Simulation summary

Ta2TiW5 in Pmm2; r2SCAN; mass per unit volume 16.56 g/cm³; mean distance to the closest neighbouring atom 2.611 Å; unit cell dimension a 5.111 Å; lattice constant b 5.123 Å; length of lattice vector c 5.089 Å; average distance from the Ti site to its 14 nearest neighbors 2.969 Å
antiperovskite Sc3TlC; PBEsol; mass per unit volume 6.389 g/cm³; mean distance to the closest neighbouring atom 2.438 Å; unit cell dimension a 4.503 Å; average distance from the Sc site to its 2 nearest neighbors 2.251 Å [measured: a = 4.517 Å (cubic antiperovskite)]
Sr4GeSI2 in P2/m; r2SCAN; mass per unit volume 4.130 g/cm³; mean distance to the closest neighbouring atom 3.160 Å; unit cell dimension a 7.847 Å; lattice constant b 4.603 Å; length of lattice vector c 8.331 Å; ∠(a, c) of the conventional cell 108.7 deg
TiSn2Se6 in C2/m; r2SCAN+rVV10; mass per unit volume 5.547 g/cm³; mean distance to the closest neighbouring atom 2.636 Å; unit cell dimension a 13.90 Å; lattice constant b 3.740 Å; length of lattice vector c 9.086 Å; ∠(a, c) of the conventional cell 105.8 deg